According to r2SCAN meta-GGA, TiSi3C4 in Amm2 has a bulk elastic modulus of 206 GPa.
At the DFT (PBEsol) level, orthorhombic TaWCo₃Al₃ in No. 25 shows a V/N of 13.2 A^3/atom.